Ga4Mg3O9 [C2/m, no. 12]
functional: a calculation of effective masses (r2SCAN on HSE06's structure, without spin-orbit coupling)
energy of the lowest opposite-spin conduction state above the conduction band minimum: 0.00 eV
energy of the next band above the CBM at the same k-point, relative to the CBM: 0.76 eV
smallest separation ΔE_min to the next band for near-edge hole states: 0.13 eV
lowest hole effective mass in any crystal direction: 2.12 mₑ
abs(E_v↑ − E_v↓): 0.00 eV
splitting between the top two valence bands at the VBM: 0.23 eV

CSi [P6_3, no. 173]
functional: a calculation of effective masses (r2SCAN on HSE06's structure, without spin-orbit coupling)
energy of the lowest opposite-spin conduction state above the conduction band minimum: 0.00 eV
energy of the next band above the CBM at the same k-point, relative to the CBM: 1.24 eV
smallest separation ΔE_min to the next band for near-edge hole states: 0.21 eV
lowest hole effective mass in any crystal direction: 0.32 mₑ
highest hole effective mass in any crystal direction: 1.47 mₑ
abs(E_v↑ − E_v↓): 0.00 eV
lab value: CSi (4H, P63mc): hole mass 1 m_e (density-of-states)

ZnThN2 [P3m1]
functional: a calculation of effective masses (r2SCAN on HSE06's structure, without spin-orbit coupling)
energy of the lowest opposite-spin conduction state above the conduction band minimum: 0.00 eV
energy of the next band above the CBM at the same k-point, relative to the CBM: 2.17 eV
smallest separation ΔE_min to the next band for near-edge hole states: 0.36 eV
lowest hole effective mass in any crystal direction: 0.68 mₑ
highest hole effective mass in any crystal direction: 0.92 mₑ
abs(E_v↑ − E_v↓): 0.00 eV

BLiS4Zn2 [Pnma, no. 62]
functional: a calculation of effective masses (r2SCAN on HSE06's structure, without spin-orbit coupling)
energy of the lowest opposite-spin conduction state above the conduction band minimum: 0.00 eV
energy of the next band above the CBM at the same k-point, relative to the CBM: 0.61 eV
smallest separation ΔE_min to the next band for near-edge hole states: 0.00 eV
lowest hole effective mass in any crystal direction: 0.92 mₑ
highest hole effective mass in any crystal direction: 1.41 mₑ
abs(E_v↑ − E_v↓): 0.00 eV

orthorhombic BeN2Si [Pna2_1, no. 33]
functional: a calculation of effective masses (r2SCAN on HSE06's structure, without spin-orbit coupling)
energy of the lowest opposite-spin conduction state above the conduction band minimum: 0.00 eV
energy of the next band above the CBM at the same k-point, relative to the CBM: 0.63 eV
smallest separation ΔE_min to the next band for near-edge hole states: 0.00 eV
lowest hole effective mass in any crystal direction: 0.85 mₑ
highest hole effective mass in any crystal direction: 2.70 mₑ
abs(E_v↑ − E_v↓): 0.00 eV

LiNaTe [Pnma, no. 62]
functional: r2SCAN meta-GGA
energy of the lowest opposite-spin conduction state above the conduction band minimum: 0.00 eV
energy of the next band above the CBM at the same k-point, relative to the CBM: 0.71 eV
smallest separation ΔE_min to the next band for near-edge hole states: 0.04 eV
lowest hole effective mass in any crystal direction: 0.39 mₑ
highest hole effective mass in any crystal direction: 3.36 mₑ
abs(E_v↑ − E_v↓): 0.00 eV

Be7C4N14Si11 [Pmc2_1, no. 26]
functional: a calculation of effective masses (r2SCAN on HSE06's structure, without spin-orbit coupling)
energy of the lowest opposite-spin conduction state above the conduction band minimum: 0.00 eV
energy of the next band above the CBM at the same k-point, relative to the CBM: 0.12 eV
smallest separation ΔE_min to the next band for near-edge hole states: 0.13 eV
lowest hole effective mass in any crystal direction: 0.44 mₑ
abs(E_v↑ − E_v↓): 0.00 eV
splitting between the top two valence bands at the VBM: 0.21 eV

AlLi5Te4 [Pmmn, no. 59]
functional: r2SCAN meta-GGA
energy of the lowest opposite-spin conduction state above the conduction band minimum: 0.00 eV
energy of the next band above the CBM at the same k-point, relative to the CBM: 0.24 eV
smallest separation ΔE_min to the next band for near-edge hole states: 0.04 eV
lowest hole effective mass in any crystal direction: 0.35 mₑ
highest hole effective mass in any crystal direction: 3.64 mₑ
abs(E_v↑ − E_v↓): 0.00 eV

Cu2DyLuO4 [P-3m1, no. 164]
functional: r2SCAN meta-GGA
energy of the lowest opposite-spin conduction state above the conduction band minimum: 0.00 eV
energy of the next band above the CBM at the same k-point, relative to the CBM: 1.51 eV
smallest separation ΔE_min to the next band for near-edge hole states: 0.00 eV
lowest hole effective mass in any crystal direction: 2.56 mₑ
highest hole effective mass in any crystal direction: 16.99 mₑ
abs(E_v↑ − E_v↓): 0.00 eV

Be3MgS4 [Pmn2_1, no. 31]
functional: a calculation of effective masses (r2SCAN on HSE06's structure, without spin-orbit coupling)
energy of the lowest opposite-spin conduction state above the conduction band minimum: 0.00 eV
energy of the next band above the CBM at the same k-point, relative to the CBM: 0.60 eV
smallest separation ΔE_min to the next band for near-edge hole states: 0.00 eV
lowest hole effective mass in any crystal direction: 0.71 mₑ
highest hole effective mass in any crystal direction: 1.79 mₑ
abs(E_v↑ − E_v↓): 0.00 eV

B6O13Pb4 [I-43m, no. 217]
functional: a calculation of effective masses (r2SCAN on HSE06's structure, without spin-orbit coupling)
energy of the lowest opposite-spin conduction state above the conduction band minimum: 0.00 eV
energy of the next band above the CBM at the same k-point, relative to the CBM: 0.00 eV
smallest separation ΔE_min to the next band for near-edge hole states: 0.00 eV
lowest hole effective mass in any crystal direction: 8.29 mₑ
highest hole effective mass in any crystal direction: 8.29 mₑ
abs(E_v↑ − E_v↓): 0.00 eV

SnGe2O6 [P42/mnm]
functional: a calculation of effective masses (r2SCAN on HSE06's structure, without spin-orbit coupling)
energy of the lowest opposite-spin conduction state above the conduction band minimum: 0.00 eV
energy of the next band above the CBM at the same k-point, relative to the CBM: 3.05 eV
smallest separation ΔE_min to the next band for near-edge hole states: 0.39 eV
lowest hole effective mass in any crystal direction: 1.33 mₑ
highest hole effective mass in any crystal direction: 1.97 mₑ
abs(E_v↑ − E_v↓): 0.00 eV

BInLi2S4 [Pc, no. 7]
functional: a calculation of effective masses (r2SCAN on HSE06's structure, without spin-orbit coupling)
energy of the lowest opposite-spin conduction state above the conduction band minimum: 0.00 eV
energy of the next band above the CBM at the same k-point, relative to the CBM: 0.36 eV
smallest separation ΔE_min to the next band for near-edge hole states: 0.03 eV
lowest hole effective mass in any crystal direction: 0.67 mₑ
highest hole effective mass in any crystal direction: 2.46 mₑ
abs(E_v↑ − E_v↓): 0.00 eV

Al2C3N6 [R-3c, no. 167]
functional: a calculation of effective masses (r2SCAN on HSE06's structure, without spin-orbit coupling)
energy of the lowest opposite-spin conduction state above the conduction band minimum: 0.00 eV
energy of the next band above the CBM at the same k-point, relative to the CBM: 1.36 eV
smallest separation ΔE_min to the next band for near-edge hole states: 0.00 eV
lowest hole effective mass in any crystal direction: 1.46 mₑ
highest hole effective mass in any crystal direction: 3.26 mₑ
abs(E_v↑ − E_v↓): 0.00 eV

GaO4SmSr [Pna2_1, no. 33]
functional: r2SCAN meta-GGA
energy of the lowest opposite-spin conduction state above the conduction band minimum: 0.00 eV
energy of the next band above the CBM at the same k-point, relative to the CBM: 0.25 eV
smallest separation ΔE_min to the next band for near-edge hole states: 0.00 eV
lowest hole effective mass in any crystal direction: 0.83 mₑ
abs(E_v↑ − E_v↓): 0.00 eV
splitting between the top two valence bands at the VBM: 0.00 eV

HfO4Pb2 [P4_2/mbc, no. 135]
functional: a calculation of effective masses (r2SCAN on HSE06's structure, without spin-orbit coupling)
energy of the lowest opposite-spin conduction state above the conduction band minimum: 0.00 eV
energy of the next band above the CBM at the same k-point, relative to the CBM: 0.77 eV
smallest separation ΔE_min to the next band for near-edge hole states: 0.00 eV
lowest hole effective mass in any crystal direction: 1.26 mₑ
highest hole effective mass in any crystal direction: 1.50 mₑ
abs(E_v↑ − E_v↓): 0.00 eV

GaMgN3Si [P2_1, no. 4]
functional: a calculation of effective masses (r2SCAN on HSE06's structure, without spin-orbit coupling)
energy of the lowest opposite-spin conduction state above the conduction band minimum: 0.00 eV
energy of the next band above the CBM at the same k-point, relative to the CBM: 1.46 eV
smallest separation ΔE_min to the next band for near-edge hole states: 0.00 eV
lowest hole effective mass in any crystal direction: 3.16 mₑ
highest hole effective mass in any crystal direction: 5.18 mₑ
abs(E_v↑ − E_v↓): 0.00 eV

BaLa2O4 [Pnma, no. 62]
functional: a calculation of effective masses (r2SCAN on HSE06's structure, without spin-orbit coupling)
energy of the lowest opposite-spin conduction state above the conduction band minimum: 0.00 eV
energy of the next band above the CBM at the same k-point, relative to the CBM: 0.51 eV
smallest separation ΔE_min to the next band for near-edge hole states: 0.00 eV
lowest hole effective mass in any crystal direction: 2.13 mₑ
highest hole effective mass in any crystal direction: 11.76 mₑ
abs(E_v↑ − E_v↓): 0.00 eV

Bi2MgO4 [P42/mbc]
functional: a calculation of effective masses (r2SCAN on HSE06's structure, without spin-orbit coupling)
energy of the lowest opposite-spin conduction state above the conduction band minimum: 0.00 eV
energy of the next band above the CBM at the same k-point, relative to the CBM: 0.41 eV
smallest separation ΔE_min to the next band for near-edge hole states: 0.00 eV
lowest hole effective mass in any crystal direction: 1.64 mₑ
highest hole effective mass in any crystal direction: 3.95 mₑ
abs(E_v↑ − E_v↓): 0.00 eV